First-principles data

free-standing wurtzite (P6_3mc) GaN(0001) slab with 7 cation layers, 2×2 cell (35 Å²), OH⁻ on the +P face and H⁺ on the −P face, 3 each, 1 Al-for-Ga substitution(s) in the outermost cation layer at the −P surface / r2SCAN+rVV10 (remark: not checked against measurements) / average effective coordination number of Al: 3.9 / average nearest-neighbor bond length of Al: 1.885 Å / average atoms-in-molecules (AIM) charge on aluminum: 2.42 e / average change in bond vectors far from the dopants: 0.00 Å
polar o-phase (Pca21) ZrO2 (111) film with 6 layers of metal ions and vacuum on both sides, polar axis along c, 1×2 supercell (92 Å²) with 2 OH⁻ adsorbed on the positive surface and 2 H⁺ on the negative surface, 2 Al substituting for Zr and 1 oxygen vacancy, dopants in the outermost cation layer of the positive polar surface / r2SCAN+rVV10 (remark: not checked against measurements; includes a lasting rearrangement of the host) / average effective coordination number of Al: 4.85 / average nearest-neighbor bond length of Al: 1.865 Å / average atoms-in-molecules (AIM) charge on aluminum: 2.50 e / d_min(Al–Al): 3.45 Å / shortest Al–vacancy distance d(Al–V_O): 2.43 Å / average change in bond vectors far from the dopants: 0.01 Å